DFT results

Formula & System & Functional & Remark & Hf 4f7/2 binding energy shift relative to the substrate peak [eV] \\
\hline
hydroxylated ($\bar{1}$11) face of monoclinic-phase HfO$_2$ bearing 2.3 terminal and 2.3 bridging OH groups per square nanometer & surface Hf atom (bonded to 6 O, and to Se of the adsorbate; 1.7 Å below the adsorbate-free surface's top heavy atom) beside reacted H2Se (split into HSe (on Hf) and H (on O)), 0.76 nm⁻² coverage & HSE06 ΔSCF on r²SCAN+rVV10 geometries & its lab check passed, but had no case like this; other products may be lower; less sure for a transition metal in a compound & -0.03 \\